Calculated properties

| Compound | System | Method | Remark | Result |
|---|---|---|---|---|
| self-supporting (011)-cut sheet of orthorhombic HfO$_2$ (polar space group Pmn2_1, No. 31) made up of 5 layers of cations | indexed on a 3.4 × 5.1 × 3.8 Å cell, with 2 × (O replaced by 2 F) on each face per 43 Å² cell, faces named by its polarization as cut | r2SCAN+rVV10 | not checked against measurements; the film left that phase as it relaxed, and what it became depends on the search | relative change in interlayer spacing from the bulk value for cation layers 1 and 2 (layer 1 at the positive face of the polarisation) 1.4 %; relative change in interlayer spacing from the bulk value for cation layers 2 and 3 (layer 1 at the positive face of the polarisation) 2.5 %; relative change in interlayer spacing from the bulk value for cation layers 3 and 4 (layer 1 at the positive face of the polarisation) 2.5 %; relative change in interlayer spacing from the bulk value for cation layers 4 and 5 (layer 1 at the positive face of the polarisation) 1.4 % |
| free-standing (01$\bar{1}$1) film of 6 cation layers cut from hexagonal (P-3m1) La$_2$O$_3$ | Miller-indexed on a 3.9 × 3.9 × 6.1 Å cell, 2×1 surface supercell, 2 N for 3 O, 1 times on each face per 55 Å² cell | r2SCAN+rVV10 | not checked against measurements | deviation of the cation interplanar spacing d_1,2 from its bulk value (planes indexed from the surface, averaged over the two film surfaces) -3.1 %; deviation of the cation interplanar spacing d_2,3 from its bulk value (planes indexed from the surface, averaged over the two film surfaces) 2.0 %; deviation of the cation interplanar spacing d_3,4 from its bulk value (planes indexed from the surface, averaged over the two film surfaces) -0.5 % |